DFT results

When the N_Si point defect near the Si₃N₄/Si(001) interface (9.0 Å deep in Si, measured from interface 2) is calculated with TASK (remark: one site in one model; shallow levels aren't counted), the stable charge with the Fermi level at the VBM of Si is 0.00 e and the stable charge with the Fermi level at the CBM of Si is -1 e.
When an O vacancy near the interface of Hf0.5Zr0.5O2/SiO2 on Si(001) (1.7 Å into the amorphous Hf0.5Zr0.5O2 from interface 2, the first interface of SiO2 with Hf0.5Zr0.5O2, at a site bonded to 3 Hf) is calculated with HISS (remark: one site in one model; shallow levels aren't counted; a lower structure may be missing), the stable charge with the Fermi level at the VBM of Si is 2 e and the stable charge with the Fermi level at the CBM of Si is 0.00 e.
When interstitial H near the Si(001)/Si₄O₅N₂ interface (depth 1.3 Å in Si (interface 1), bonded to 1 N in charge state +1 and to 1 Si in charge state -1) is calculated with HISS (remark: one site in one model; shallow levels aren't counted; its depth differs with its charge), the stable charge with the Fermi level at the VBM of Si is 1 e and the stable charge with the Fermi level at the CBM of Si is -1 e.
We ran HISS on near-interfacial V_N (F added) in Si₂N₂O/Si(001) (0.2 Å deep in Si, measured from interface 1) (remark: one site in one model; shallow levels aren't counted) and found that its stable charge with the Fermi level at the VBM of Si is 2 e and its stable charge with the Fermi level at the CBM of Si is 0.00 e.
When an O vacancy near the interface of HfO2/SiO2 on Si(110) (0.8 Å into the amorphous SiO2 from interface 1, the upper (110) face of Si against SiO2, at a site bonded to 2 Si) is calculated with DFT-HSE06 (remark: one site in one model; shallow levels aren't counted), the stable charge with the Fermi level at the VBM of Si is 1 e and the stable charge with the Fermi level at the CBM of Si is 0.00 e.
When an O vacancy near the interface in ZrO₂/SiO₂/Si(001) (1.7 Å into amorphous SiO₂ from interface 3 (second SiO₂/ZrO₂ interface), site bonded to 2 Si) is calculated with DFT-HSE06 (remark: one site in one model; shallow levels aren't counted; includes a wider rearrangement of the stack), the stable charge with the Fermi level at the VBM of Si is 2 e and the stable charge with the Fermi level at the CBM of Si is 0.00 e.